DFT results

When SnSb₃ [R-3m, No. 166] (uniaxial strain ε = -1% along [11-20]) is calculated with PBEsol, the mean density of states in a window of roughly ±0.2 eV centred on E_F is 0.374 states/eV per atom, the strain energy E_s is 0.491 meV/atom and the applied uniaxial stress (σ > 0 for tension) is -0.590 GPa. We ran PBEsol on Ti₄C₃Sb [R-3m, No. 166] and found that its mean density of states in a window of roughly ±0.2 eV centred on E_F is 0.675 states/eV per atom. We ran HSE06 on Sn₂TiSe₃Te₃ [Cm, No. 8] and found that its mean density of states in a window of roughly ±0.2 eV centred on E_F is 0.177 states/eV per atom. We ran TM on Ta7Mo [I4/mmm] (+1.5% biaxial strain in the (001) plane) and found that its mean density of states in a window of roughly ±0.2 eV centred on E_F is 1.186 states/eV per atom and its mean in-plane stress σ_∥ (positive = tensile) is 3.557 GPa. We ran BEEF-vdW on Zr₂Ru₃PtSi₂Ge [Amm2, No. 38] (remark: doubtful: the average over energy may be far from the value at the Fermi level itself, and can even change the other way) and found that its mean density of states in a window of roughly ±0.2 eV centred on E_F is 0.638 states/eV per atom. We ran LDA on Pd₃In [Pm-3m, No. 221] (uniaxial strain ∥ [111]: +1.6%, transverse dimensions constant) and found that its mean density of states in a window of roughly ±0.2 eV centred on E_F is 0.863 states/eV per atom and its mean carrier speed at the Fermi energy is 3.370 10⁵ m/s. When Ni [Fm-3m] (+1.5% uniaxial strain along [111]) is calculated with LDA, the mean density of states in a window of roughly ±0.2 eV centred on E_F is 1.772 states/eV per atom, the mean carrier speed at the Fermi energy is 2.697 10⁵ m/s, the DOS spin polarization near E_F is -79.18 % and the largest local magnetic moment (spin contribution) is 0.606 Bohr magnetons. In the lab, unstrained Ni (fcc, Fm-3m) shows an ordered moment of 0.6 μB (for Ni, 0 K, neutron diffraction). We ran PBEsol on La3GdIn4 [P4/mmm] and found that its mean density of states in a window of roughly ±0.2 eV centred on E_F is 0.620 states/eV per atom, its DOS spin polarization near E_F is -10.47 % and its largest local magnetic moment (spin contribution) is 6.849 Bohr magnetons. We ran HLE17 on Rh₅Sn₃ [Cmmm, No. 65] (ε_biax = -3.6% in the (001) plane, all other strains zero) and found that its mean density of states in a window of roughly ±0.2 eV centred on E_F is 0.656 states/eV per atom. When NiAu₂CuSn₂ [Immm, No. 71] is calculated with r²SCAN, the mean density of states in a window of roughly ±0.2 eV centred on E_F is 0.413 states/eV per atom. We ran PBEsol on rhodium monosilicide [C2/m, No. 12] and found that its mean density of states in a window of roughly ±0.2 eV centred on E_F is 0.222 states/eV per atom and its mean carrier speed at the Fermi energy is 3.907 10⁵ m/s. We ran HSE06 on MoAu₂ [Immm, No. 71] (same cell size and shape as MoPd₂) and found that its mean density of states in a window of roughly ±0.2 eV centred on E_F is 0.800 states/eV per atom and its mean carrier speed at the Fermi energy is 3.867 10⁵ m/s. We ran AM05 on AgCu [P4/mmm] (-1% uniaxial strain along [100]) and found that its mean density of states in a window of roughly ±0.2 eV centred on E_F is 0.289 states/eV per atom. When Au₅Ag₄ [I4/mmm, No. 139] is calculated with PBEsol, the mean density of states in a window of roughly ±0.2 eV centred on E_F is 0.263 states/eV per atom. When Li₇Ag₂ [P-31m, No. 162] is calculated with rSCAN, the mean density of states in a window of roughly ±0.2 eV centred on E_F is 0.336 states/eV per atom. When Hf₆Bi₂P [P-62m, No. 189] (same cell size and shape as Ti₆Bi₂P) is calculated with SCAN+rVV10, the mean density of states in a window of roughly ±0.2 eV centred on E_F is 0.569 states/eV per atom.